intermetallic MnCo<sub>2</sub>Ga<sub>3</sub> (P4/mmm)
functional: r²SCAN
formation energy: -0.17 eV per atom

alpha-Bi
functional: r²SCAN
formation energy: 0.00 eV per atom

Mg<sub>3</sub>BN<sub>3</sub> (P6<sub>3</sub>/mmc)
functional: GGA-PBEsol
formation energy: -0.90 eV per atom

BaMnGeS4 (Fdd2)
functional: r²SCAN+rVV10
formation energy: -1.29 eV per atom